DFT results

R8 Ge (11$\bar{2}$0), 6.2 Å film, hydrogen-capped by PET-OMAD-S (machine-learned potential) → surface formation energy with respect to the bulk and H$_2$ molecules 0.442 J/m^2
orthorhombic SiGe (010) in #25, 5.9 Å film, hydrogen-capped by rVV10 (remark: doubtful: it includes the strain energy of another functional's geometry) → surface formation energy with respect to the bulk and H$_2$ molecules 0.363 J/m^2